DFT results

Formula & Case & Functional & Remark & Result \\
\hline
hydroxylated bixbyite Y2O3(111), with 3.1 bridging OH per nm² & reaction O-Y(MeCp)2* + H2O → O-Y(MeCp)(OH)* + MeCpH (co-reactant's ligand exchange; following O-H* + Y(MeCp)3 → O-Y(MeCp)2* + MeCpH; the grafted Y is bonded to one O and one OH of the surface), 1.94 nm² cell & rev-vdW-DF2//r2SCAN+rVV10 & r2SCAN+rVV10 missed its lab check on barriers; the barrier may be largely the molecule's release from another site; the path ends above the lowest product, and the step's own rise may be far lower & energetic span of the reaction path, desorption included (largest rise from any state to a later one) 1.17 eV \\
outward diffusion of B at the Al-terminated Al3Ti(110) surface & 1.4 B atoms/nm², from its most stable site 2.15 to 5 Å deep to that up to 2.15 Å deep & rev-vdW-DF2 & not checked against measurements & overall energy barrier without zero-point correction 1.08 eV; ΔE_ZPE (transition state minus initial state) -0.01 eV; ν_0(300 °C) 6.7e+12 s⁻¹ \\
in-diffusion of O at Mo/Si-terminated tetragonal MoSi2(110) & most weakly bound atom of a 5.6 atoms/nm² O adlayer (3 per cell), the rest remaining adsorbed, from its most stable subsurface site within 2.15 Å of the surface to its most stable site at a depth of 2.15–4.3 Å & RPBE on rescaled rev-vdW-DF2 geometries & not checked against measurements; metastable, as a structure with another adatom moved lies lower & overall energy barrier without zero-point correction 2.74 eV \\
bare InP(110) & etch step *In + *PH2 + HBr(g) → *In-Br + PH3(g) (HBr turning PH2 into PH3; once the site has reacted with 2 HBr), 1.47 nm² cell & ωB97M-V//r2SCAN+rVV10 & not checked against measurements; a better way to the gas may need less; a lower path may exist; the reference surface relaxed to a lower form & effective barrier including desorption, defined as the largest rise from any state to a later state 1.22 eV \\
Ge(111), with one H on each top Ge atom & etch step (*Ge)SiBr3 + H(g) → *Ge• + SiHBr3(g) (H• breaking the last Si-Ge back bond, from the Si side), 1.25 nm² cell & HSE06-D3(BJ)//r2SCAN+rVV10 with a ωB97M-V cluster correction & r2SCAN+rVV10 missed its lab check on barriers; no saddle was found; semilocal DFT tends to lower or remove radicals' barriers & effective barrier including desorption, defined as the largest rise from any state to a later state 0.52 eV \\
OH-terminated amorphous Ta2O5 (4.7 OH/nm²) & reaction O-Ti(OiPr)3* + H2O → O-Ti(OH)(OiPr)2* + iPrOH (co-reactant's ligand exchange; following O-H* + Ti(OiPr)4 → O-Ti(OiPr)3* + iPrOH; the grafted Ti is bonded to two O and one OH of the surface), periodic surface cell, 1.27 nm² & ωB97M-V//r2SCAN+rVV10 & r2SCAN+rVV10 missed its lab check on barriers; one patch of a glass that a learned potential made; the barrier may be largely the molecule's release from another site; the path ends above the lowest product, and the step's own rise may be far lower & energetic span of the reaction path, desorption included (largest rise from any state to a later one) 1.86 eV \\
Ru(10-10) with 6.5 Cl per nm² on its terrace & etch step *RuOCl + *Cl → RuOCl2(g) (the Ru is an adatom, and takes Cl from the terrace), 0.92 nm² cell & rev-vdW-DF2//r2SCAN+rVV10 & not checked against measurements; its electronic state is in doubt; r2SCAN+rVV10's magnetism here may be an artefact; the open-shell product is less sure; the saddle may be that of another motion & effective barrier including desorption, defined as the largest rise from any state to a later state 5.24 eV \\
outward migration of nitrogen at the Rh(211) stepped surface & subsurface (up to 2.15 Å deep) → surface, most stable site of each, for the weakest-bound N at 9.9 atoms/nm² (7/cell), others still adsorbed & RPBE on rescaled rev-vdW-DF2 geometries & not checked against measurements; a whole plane shifted sideways, so it may depend on the slab's size & overall energy barrier without zero-point correction 0.71 eV \\
bulkward diffusion of F at C54-phase TiSi2(131) (Si/Ti termination) & axes a < b < c, the most weakly bound atom of an adsorbed layer of 5.4 F atoms/nm² (4 per cell), with the others left on the surface, from its most stable site on the surface to that up to 2.15 Å deep & rev-vdW-DF2 & not checked against measurements; the saddle leads to a state with a displaced host atom & overall energy barrier without zero-point correction 2.49 eV; ΔE_ZPE (transition state minus initial state) -0.01 eV; ν_0(300 °C) 2.9e+12 s⁻¹ \\
monoclinic ZrO2(-111) with a bridging hydroxyl coverage of 4.5 OH/nm² & reaction (O)2Zr(NEtMe)2* + H2O → (O)2Zr(NEtMe)(OH)* + HNEtMe (co-reactant's ligand exchange; following O-H* + Zr(NEtMe)4 → O-Zr(NEtMe)3* + HNEtMe and then O-H* + O-Zr(NEtMe)3* → (O)2Zr(NEtMe)2* + HNEtMe; the grafted Zr is bonded to four O of the surface), periodic surface cell, 1.33 nm² & r2SCAN+rVV10 & this method missed its lab check on barriers; the path ends above the lowest product, and the step's own rise may be far lower; the reference surface relaxed to a lower form & energetic span of the reaction path, desorption included (largest rise from any state to a later one) 2.19 eV \\
amorphous HfO2 surface with 6.7 OH nm⁻² & etch step *Hf + *OH + HCl(g) → *Hf-Cl + H2O(g) (HCl turning OH into H2O), 1.19 nm^2 surface supercell & rev-vdW-DF2//r2SCAN+rVV10 & not checked against measurements; a barrierless path may exist; a better way to the gas may need less; a higher saddle may lie on the way; a lower path may exist; one patch of a glass that a learned potential made; the saddle covers only a later part of the step & effective barrier including desorption, defined as the largest rise from any state to a later state 1.04 eV \\
hydroxylated beta-Ga2O3 (010) surface with 5.8 terminal and 5.8 bridging OH groups per square nanometre & reaction O-H* + AlCl3 → O-AlCl2* + HCl (first ligand exchange), periodic surface cell, 1.37 nm² & r2SCAN+rVV10 & this method missed its lab check on barriers; a lower path may exist; the path ends above the lowest product, and the step's own rise may be far lower; the saddle may be that of another motion & energetic span of the reaction path, desorption included (largest rise from any state to a later one) 1.59 eV \\
OH-terminated α-cristobalite SiO2(101) with 4.9 OH nm⁻² as single silanols & reaction O-Nb(OEt)4* + H2O → O-Nb(OH)(OEt)3* + EtOH (co-reactant's ligand exchange; following O-H* + Nb(OEt)5 → O-Nb(OEt)4* + EtOH; the grafted Nb is bonded to one O and one OH of the surface), slab area 1.63 nm² per cell & RPBE//r2SCAN+rVV10 & r2SCAN+rVV10 missed its lab check on barriers; the path ends above the lowest product, and the step's own rise may be far lower & overall barrier for reaction and desorption, taken as the largest uphill energy difference from any earlier to any later state 0.37 eV \\
penetration of atomic sulfur into the silicon-terminated (011) surface of PtSi & cell axes b < a < c, 1.3 S per nm², starting at the favoured surface site and ending at the favoured site ≤ 2.37 Å deep & r2SCAN+rVV10 on rescaled rev-vdW-DF2 geometries & not checked against measurements; the saddle leads to a state with a displaced host atom & overall energy barrier without zero-point correction 4.42 eV \\
bare cubic TaN(100), distorted & etch step *NH2 + *NH → *N + NH3(g) (NH3 forming from NH2 and a neighbouring NH; once the site has reacted with 3 HCl), 1.54 nm^2 surface supercell & rev-vdW-DF2//r2SCAN+rVV10 & not checked against measurements; a better way to the gas may need less; a higher saddle may lie on the way; its electronic state is in doubt; other bonds change too; the ideal slab's distortion is peculiar to this cell; the initial surface may have a lower form; the reference surface relaxed to a lower form; the saddle covers only a later part of the step & effective barrier including desorption, defined as the largest rise from any state to a later state 1.87 eV \\
LaF3 surface with (0001) orientation & ligand transfer F* + AlCl(CH3)2 → Cl* + AlF(CH3)2, which hands Cl to a top La atom (originally bonded to 9 F; already with 2 Cl in place of as many F), 1.33 nm^2 surface supercell & rev-vdW-DF2//r2SCAN+rVV10 & r2SCAN+rVV10 missed its lab check on barriers; a higher saddle may lie on the way; a lower path may exist; a more strongly bound state lies off this path; the saddle may be that of another motion & effective barrier including desorption, defined as the largest rise from any state to a later state 1.66 eV \\
H diffusion away from the bulk at the Si-terminated ZrSi2(021) surface & c < a < b setting, H overlayer of 9.8 nm⁻² (6/cell), least-bound adatom moving from its lowest-energy site at 2.58–5.16 Å depth to its lowest-energy site at ≤ 2.58 Å, the rest remaining on the surface & r2SCAN+rVV10 on rescaled rev-vdW-DF2 geometries & not checked against measurements & overall energy barrier without zero-point correction 0.30 eV \\
β-ZrF4 (-111) surface & ligand transfer F* + Al(CH3)3 → CH3* + AlF(CH3)2, which hands CH3 to a top Zr atom (originally bonded to 6 F), 1.80 nm^2 surface supercell & rev-vdW-DF2//r2SCAN+rVV10 & r2SCAN+rVV10 missed its lab check on barriers; a higher saddle may lie on the way; a lower path may exist; a more strongly bound state lies off this path & effective barrier including desorption, defined as the largest rise from any state to a later state 1.23 eV \\
clean (100) surface of NiO & etch step *OH + *OH → *O + H2O(g) (H2O forming from OH and a neighbouring OH; once the site has reacted with 2 HBr), 1.38 nm^2 surface supercell & rev-vdW-DF2//r2SCAN+rVV10 & not checked against measurements; a higher saddle may lie on the way; includes a rearrangement after desorption; no Hubbard U; the initial surface may have a lower form & effective barrier including desorption, defined as the largest rise from any state to a later state 0.83 eV \\
inward diffusion of H at the Ni-terminated δ-Ni2Si(100) surface & axes b < a < c, the most weakly bound atom of an adsorbed layer of 9.6 H atoms/nm² (5 per cell), with the others left on the surface, from its most stable site on the surface to that up to 2.15 Å deep & r2SCAN+rVV10 on rescaled rev-vdW-DF2 geometries & not checked against measurements; metastable, as a structure with two adatoms bonded lies lower & overall energy barrier without zero-point correction 1.33 eV \\
fluorinated wurtzite ZnO (10-10) surface with an F coverage of 11.9 nm⁻² & ligand transfer F* + SiCl2(CH3)2 → Cl* + SiFCl(CH3)2, which hands Cl to a top Zn atom (originally bonded to 4 F and 1 O), 1.34 nm^2 surface supercell & r2SCAN+rVV10 & this method missed its lab check on barriers; a higher saddle may lie on the way; a more strongly bound state lies off this path; the surface is metastable, as it has a lower form & effective barrier including desorption, defined as the largest rise from any state to a later state 0.60 eV \\
α-AlF3(01-12), 5c site & ligand transfer F* + SiCl(CH3)3 → Cl* + SiF(CH3)3, which hands Cl to a top Al atom (originally bonded to 5 F), 1.92 nm^2 surface supercell & RPBE//r2SCAN+rVV10 & r2SCAN+rVV10 missed its lab check on barriers; a more strongly bound state lies off this path; the ligand ends on another atom & effective barrier including desorption, defined as the largest rise from any state to a later state 0.82 eV \\
outward diffusive transport of O at the mixed Co–Si termination of CoSi(100) & subsurface (up to 2.15 Å deep) → surface, most stable site of each, for the weakest-bound O at 10.3 atoms/nm² (8/cell), others still adsorbed & RPBE on rescaled rev-vdW-DF2 geometries & not checked against measurements; the highest saddle may be that of a move along the surface; the saddle leads to a state with another adatom moved & overall energy barrier without zero-point correction 0.27 eV \\
outward O diffusion at Pd(111) & most weakly bound atom of a 5.0 atoms/nm² O adlayer (3 per cell), the rest remaining adsorbed, from its most stable site at a depth of 2.15–4.3 Å to its most stable subsurface site within 2.15 Å of the surface & r2SCAN+rVV10 on rescaled rev-vdW-DF2 geometries & not checked against measurements & overall energy barrier without zero-point correction 1.04 eV \\
bulkward diffusion of Si at Ni(100) (ferromagnetic) & Si coverage 1.8 nm⁻², inward, lowest-energy surface site → lowest-energy site at 2.15–4.3 Å depth & rev-vdW-DF2 & not checked against measurements; the saddle leads to a state with a displaced host atom & overall energy barrier without zero-point correction 3.32 eV; ΔE_ZPE (transition state minus initial state) 0 eV; ν_0(300 °C) 3.5e+12 s⁻¹ \\
Si(111) with a single hydrogen atom chemisorbed on each first-layer silicon atom & etch step (*Si)3Si• + XeF2(g) → (*Si)3SiF + XeF(g) (the dangling bond taking F from XeF2), supercell cross-section 1.15 nm² & rev-vdW-DF2//r2SCAN+rVV10 & r2SCAN+rVV10 missed its lab check on barriers; no saddle was found; other bonds change too; semilocal DFT tends to lower or remove radicals' barriers & overall reaction barrier, taken as the greatest climb from any state to a later one on the energy profile including desorption 2.61 eV \\
inward diffusion of H at the Pt(111) surface & the most weakly bound atom of an adsorbed layer of 10.6 H atoms/nm² (5 per cell), with the others left on the surface, from its most stable site up to 2.15 Å deep to that 2.15 to 4.3 Å deep & r2SCAN+rVV10 on rescaled rev-vdW-DF2 geometries & not checked against measurements & overall energy barrier without zero-point correction 0.23 eV \\
outward diffusion of H at the Mo(111) surface & the most weakly bound atom of an adsorbed layer of 9.7 H atoms/nm² (5 per cell), with the others left on the surface, from its most stable site 2.15 to 4.3 Å deep to that up to 2.15 Å deep & r2SCAN+rVV10 on rescaled rev-vdW-DF2 geometries & not checked against measurements & overall energy barrier without zero-point correction 0.18 eV \\
H/Ge(001)-(2×1) & reaction SiH3(g) + H* → SiH4(g) (abstraction by a radical) at a surface Sn atom next to Ge, periodic surface cell, 2.56 nm² & HSE06-D3(BJ)//r2SCAN+rVV10 with a ωB97M-V cluster correction & r2SCAN+rVV10 missed its lab check on barriers; no saddle was found & energetic span of the reaction path, desorption included (largest rise from any state to a later one) 0.29 eV \\
fluorinated α-Al2O3(0001), with 15.3 F per nm² & ligand transfer F* + GaCl3 → Cl* + GaFCl2, which hands Cl to a top Al atom (originally bonded to 3 O and 3 F), 1.37 nm² cell & ωB97M-V//r2SCAN+rVV10 & r2SCAN+rVV10 missed its lab check on barriers; a surface atom is also pulled from its site; the product has a lower form & effective barrier including desorption, defined as the largest rise from any state to a later state 3.52 eV \\
outward N diffusion at Cu(110) & 1.8 × 10¹⁴ N atoms/cm², migration from the most favorable site 2.15–4.3 Å deep to the most favorable one no deeper than 2.15 Å & r2SCAN+rVV10 on rescaled rev-vdW-DF2 geometries & the same calculation in rev-vdW-DF2 missed its lab check; a whole plane shifted sideways, so it may depend on the slab's size & overall energy barrier without zero-point correction 0.75 eV \\
β-Si3N4(0001) with 6.0 surface NH2 and 6.0 surface NH species per square nanometre & reaction N-H* + N-SiH2Cl* → (N)2SiH2* + HCl (later ligand exchange; following N-H* + SiH2Cl2 → N-SiH2Cl* + HCl; the grafted Si is bonded to one NH of the surface), periodic surface cell, 1.50 nm² & HSE06-D3(BJ)//r2SCAN+rVV10 & r2SCAN+rVV10 missed its lab check on barriers; may be largely strain; other bonds change too; the path ends above the lowest product, and the step's own rise may be far lower & energetic span of the reaction path, desorption included (largest rise from any state to a later one) 1.93 eV \\